formula & space group & case & functional & result \\
\hline
monoclinic CaCrSiO$_5$ & C2/c, monoclinic & transition: Curie & r2SCAN linear response, mean field & linear-response mean-field estimate of the Curie point 657 K \\
cubic CuFe$_2$O$_4$ & - & - & r2SCAN+rVV10 & atomic volume 10 A^3/atom \\